Ga3Al3As2PSb3 (space group P31m), (10-10) surface, 18.8 Å film by PBEsol+D3 → CBM depth below vacuum 4.10 eV
VCrMo2N4 (space group P-3m1), (11-20)-oriented surface, 5.6 Å thin film by PBE (remark: doubtful) → electron work function 4.02 eV